Simulation summary

ωB97M-V//r2SCAN+rVV10 gives the reaction [C4H9O3P]H* + RuCp2 → [C4H9O3P]Ru(C5H5)* + CpH (RuCp2 = bis(cyclopentadienyl)ruthenium) at a full inhibitor layer of butylphosphonic acid (bound by BuPO3H2 + OH* → PC4H10O3* + H2O; 0.7 per nm²) on methyl-functionalized amorphous SiO2 (model of SiOCH) with 2.8 Si-CH3/nm² and 1.4 OH/nm² (1.45 nm² cell) (remark: not checked against measurements; one patch of a glass that a learned potential made; the slab may have a lower form) an E_TS relative to the separated reactants of 1.86 eV, an activation energy from the adsorbed state of 2.69 eV, an E(adsorbed products) − E(separated reactants) of 0.76 eV and an overall energy change of reaction from isolated reactants to isolated products of 1.78 eV.